First-principles data

Crystal	Space group	Method	Remark	Result
Mn3SrO4	Cmmm	r2SCAN+rVV10	-	density of states within about 0.2 eV of the Fermi level 0.279 states/eV per atom; spin polarisation near the Fermi level -8.01 %; largest spin moment on one atom 3.787 μB
CH2As4	P1	GAM	doubtful: it includes the strain energy of another functional's geometry	formation energy 0.30 eV/atom